Al(acetylacetonate) adsorbed at Rh(100), acac: acetylacetonate | rev-vdW-DF2 | d_min(Al–Rh), adsorbate Al to surface Rh 2.44 Å | d_min(C–Rh), adsorbate C to surface Rh 2.18 Å | d_min(O–Rh), adsorbate O to surface Rh 2.02 Å | longest C-C bond length in the adsorbate 1.51 Å | largest C-O bond length inside the adsorbate 1.39 Å | Al-C bond length of the adsorbed species 2.47 Å